Computed values

* Al3BN2P2 (P-4m2, #115): PBEsol bulk elastic modulus 152 GPa
* NaCdAs (P-6m2, #187): PET-MAD-S 1.6 (machine-learned potential) bulk elastic modulus 35 GPa
* HfMoGa (I4mm, #107): PBEsol bulk elastic modulus 165 GPa
* Pd3PtAl8 (Pm-3m, #221): PET-OMAD-S (machine-learned potential) bulk elastic modulus 124 GPa
* MgMn5SSe5 (Cm, #8): SevenNet-0 (machine-learned potential) (remark: not the ground state) bulk elastic modulus 64 GPa
* Sn3NO4F3 (R3, #146): PBEsol bulk elastic modulus 13 GPa
* TiSi2C3 (I-4m2): PBEsol bulk elastic modulus 200 GPa
* YAgP (P-6m2): HSE06 bulk elastic modulus 97 GPa